Computed values

When Na8O3Se (Pm-3m) is calculated with r²SCAN (remark: doubtful: two programs disagree under PBEsol), the orientationally averaged effective hole mass (harmonic average) is 1.953 m₀. We ran HSE06 on AgAl2AuO4 (P-6m2) (+2% strain applied along the [0001] axis) and found that its computed smallest direct gap is 2.909 eV.